HSE06 hybrid DFT run on Sr₃Pr₄O₉ (strontium praseodymium oxide) (P-3m1) (remark: 4f levels left out) finished: computed VBM–CBM gap = 5.11 eV
HSE06 hybrid DFT run on Cr₄Gd₄SiO₂₀ (I4₁/amd) finished: computed VBM–CBM gap = 3.19 eV